Calculated properties

With PET-OMat-S (machine-learned potential), we obtain for W2AlGaS8 (space group Cm) (+4.5% shear strain between [010] and [100]) (remark: without LO-TO splitting) a highest zone-center phonon frequency of 438 cm⁻¹.

Calculations on Cd$_{3}$HgSTe$_{3}$ (space group Pm) (under 6 GPa pressure) with HSE06 (remark: without LO-TO splitting) yield a highest zone-center phonon frequency of 290 cm⁻¹.

Calculations on LaHf2Ni (space group P4/mmm) with BEEF-vdW (remark: without LO-TO splitting) yield a highest zone-center phonon frequency of 144 cm⁻¹.

With HSE06, we obtain for the europium indium aluminum germanide EuInAlGe$_{2}$ (space group P3m1) (remark: without LO-TO splitting) a highest zone-center phonon frequency of 268 cm⁻¹.

With PBEsol, we obtain for Sn$_{6}$SiC (space group P3m1) (remark: without LO-TO splitting) a highest zone-center phonon frequency of 522 cm⁻¹.

Calculations on VTiSiC$_{3}$ (space group P3m1) (under 1.5 GPa pressure) with r²SCAN (remark: without LO-TO splitting) yield a highest zone-center phonon frequency of 799 cm⁻¹.

With GFN1-xTB (tight binding), we obtain for InGa5P5Sb (space group P3m1) (+2.4% biaxial strain in the (0001) plane, other dimensions held) (remark: without LO-TO splitting) a highest zone-center phonon frequency of 346 cm⁻¹.

Calculations on GaAlB$_{2}$P$_{4}$ (space group Amm2) (in the GaAlB$_{2}$As$_{4}$ lattice) with HSE06 (remark: without LO-TO splitting) yield a highest zone-center phonon frequency of 617 cm⁻¹.

Calculations on CaMg7O8 (space group P3m1) with r²SCAN (remark: without LO-TO splitting) yield a highest zone-center phonon frequency of 590 cm⁻¹.

With r²SCAN, we obtain for YLiSSe (space group Cmm2) (remark: without LO-TO splitting) a highest zone-center phonon frequency of 364 cm⁻¹.

With r²SCAN, we obtain for Pb2Ge2STe3 (space group R3m) (+1.2% biaxial strain in the (0001) plane) (remark: without LO-TO splitting) a highest zone-center phonon frequency of 199 cm⁻¹.

Calculations on BaHfS3 (space group R-3c) with MACE-MPA-0 (machine-learned potential) (remark: without LO-TO splitting) yield a highest zone-center phonon frequency of 412 cm⁻¹.

With rVV10, we obtain for Cd$_{2}$STe (space group Pmn2$_{1}$) (remark: without LO-TO splitting) a highest zone-center phonon frequency of 256 cm⁻¹.

Calculations on the potassium lanthanum sulfide KLaS$_{2}$ (space group R$\bar{3}$m) (-1.5% strain applied along the [1$\bar{1}$00] axis) with SOGGA (remark: without LO-TO splitting) yield a highest zone-center phonon frequency of 241 cm⁻¹.

With PET-MAD-S 1.6+D3(BJ) (machine-learned potential), we obtain for InSbSeTe2 (space group C2/m) (remark: without LO-TO splitting) a highest zone-center phonon frequency of 188 cm⁻¹.

With r2SCAN+D3(BJ), we obtain for PN$_{2}$F$_{5}$ (space group Immm) (remark: without LO-TO splitting) a highest zone-center phonon frequency of 2419 cm⁻¹.